Computed values

At the HSE06 level, the (010) NiAs-type IrSn surface (d_slab = 10.3 Å) (remark: doubtful: it includes the strain energy of another functional's geometry) shows a surface energy per unit area of 1.3 J/m². At the HSE06 level, Zr₃GaO [Cmcm, no. 63] shows a formation energy of -1.5 eV per atom. According to HSE12s, W_Mo in Nb₂MoCu [P4/mmm, no. 123] (on 1 of 8 sublattice sites) has a density of electronic states g(E) within roughly 0.4 eV on either side of the Fermi level of 0.631 states/eV per atom. According to PBEsol, BaCo₂Si₂ [I4/mmm, no. 139] has a stiffness matrix element C33 of 80.84 GPa, a stiffness matrix element C44 of 62.31 GPa, a ν_VRH of 0.230, a longitudinal sound velocity v_l (polycrystalline) of 5.036 km/s, a transverse wave speed c_T in a polycrystalline solid of 2.984 km/s and a Θ_D (elastic) of 375.9 K. According to PBEsol, Nb_V in Ta₂V₃Mo [R3̄m, no. 166] (on 1 of 12 sublattice sites) (remark: doubtful: the average over energy may be far from the value at the Fermi level itself, and can even change the other way) has a density of electronic states g(E) within roughly 0.4 eV on either side of the Fermi level of 0.717 states/eV per atom. According to LDA, the (100) surface of Cd4ZnTe5 [I-4] (20.2 Å film) has a CBM depth below vacuum of 4.6 eV. At the HSE06 level, a film with its surfaces parallel to the (110) planes of CaSc₄Pd₅ (approximately 9 Å thick, indexed in the ordered unit cell, with Sr on the outermost Ca sites) shows a theoretical band-gap energy of 0.0 eV. At the r2SCAN level, Pd_Cu in KNa₂Cu₃P₂ [R3̄m, no. 166] (on 1 of 12 sublattice sites) shows a unit-cell edge length a of 5.259 Å, a length of lattice vector c of 19.53 Å, a doped-site bond distance d_avg, averaged over the 2 nearest neighbours of 2.369 Å and a ΔV_atom/V_atom of 0.211 %. At the SevenNet-0 (machine-learned potential) level, Ca2CdSbBr3 [P4/mmm] shows an average volume per atom of 33 Å³ per atom. At the WC level, Ca6ZnAl [I4/mmm] shows a theoretical band-gap energy of 0.0 eV. According to r2SCAN, Ru₃CoNi₂ [Cm, no. 8] (remark: doubtful: it includes the strain energy of another functional's geometry) has a formation energy of 0.2 eV per atom. At the r2SCAN level, the (001) scheelite-type CsTcO₄ surface (d_slab = 13.9 Å) shows a theoretical band-gap energy of 4.0 eV. At the BEEF-vdW level, the (112̄0) Ti₂CoNi₂Si₄ surface [P3m1, no. 156] (d_slab = 5.8 Å) shows a density of electronic states g(E) within roughly 0.2 eV on either side of the Fermi level of 0.653 states/eV per atom. According to r2SCAN, the (110) VPdAu surface [I4mm, no. 107] (d_slab = 3.9 Å) (remark: doubtful) has a net magnetic moment μ of 1.0 μ_B/atom. At the r²SCAN+SOC level, Ta_Ti in HfTiIr₂Co₂Zn₂ [P4̄m2, no. 115] (on 1 of 4 sublattice sites) shows a density of electronic states g(E) within roughly 0.4 eV on either side of the Fermi level of 0.456 states/eV per atom. According to rVV10, a two-dimensional (2D) nanosheet of ZrSeTe [P6₃mc, no. 186] (2 layers thick) has an electron work function of 5.0 eV. According to HSE06, neutral S_Se (site 2 of 2) in Cd₇S₄Se₂Te [R3m, no. 160] (42-atom cell, chemical potentials of the pure elements) has a formation energy of 0.0 eV. According to r²SCAN+D3(BJ), neutral Va_S in BiSO [I4/mmm, no. 139] (30-atom cell, chemical potentials of the pure elements) has a formation energy of 0.8 eV. According to r2SCAN, CaLaPd₂P₂ [C2/m, no. 12] has a density of electronic states g(E) within roughly 0.4 eV on either side of the Fermi level of 0.257 states/eV per atom. According to SevenNet-0 (machine-learned potential), Cl_S (next to 2 Nb and 1 W) in a sheet of NbWS₂Te₂ (on 1 of 12 sublattice sites) has a substitutional energy of 0.1 eV. At the PET-OMat-S (machine-learned potential) level, Cd_Cu in AgCu₂Cl₄ [P4̄2m, no. 111] (on 1 of 8 sublattice sites) shows a substitutional energy of -1.5 eV. At the r²SCAN+D4 level, a two-dimensional (2D) nanosheet of ordered In₀.₅Ga₀.₅Se [Pmma, no. 51] (2 layers thick) shows a harmonic average of the effective mass of holes over crystal directions of 3.068 m_e. At the PBEsol+DMFT level, Al_B in YMn₂B₂ [I4/mmm, no. 139] (on 1 of 10 sublattice sites) shows a largest local d moment surviving at long times in the paramagnet of 1.389 Bohr magnetons and a largest equal-time local magnetic moment of any d shell of 2.349 Bohr magnetons. According to PBEsol, ScNaNb2O7 [C2] (remark: doubtful) has an electron band mass of 2.27 m_e. According to r2SCAN, Y₄ScAs₅ [I4/m, no. 87] has a theoretical band-gap energy of 0.0 eV. At the HSE06 level, the (110) GdPtSi surface [I4₁md, no. 109] (d_slab = 11.6 Å) shows an electron work function of 3.8 eV. According to PET-MAD-S 1.6 (machine-learned potential), Mg₆RhAg₂ [P3̄m1, no. 164] has a frequency of the lowest Γ-point optical mode (negative values denote imaginary frequencies) of 62.75 1/cm. According to PBEsol, the (100) surface of Zr2PdH2 [I4/mmm] (9.5 Å film) has an electron work function of 3.9 eV. According to TASK, Na2TeF6 [P312] has an electron band mass of 2.50 m_e. According to r2SCAN, the (010) surface of SrScCuTe3 [P21/m] (4.2 Å film) has a theoretical smallest valence-to-conduction band gap at the same k-point of 2.043 eV. At the PBEsol level, the (11-20) surface of Ti2PdN [P63/mmc] (4.4 Å film) shows an electron work function of 3.7 eV. At the PBEsol level, the (010) LaY₅As₆ surface [C2/m, no. 12] (d_slab = 12.3 Å) shows a density of electronic states g(E) within roughly 0.2 eV on either side of the Fermi level of 0.286 states/eV per atom.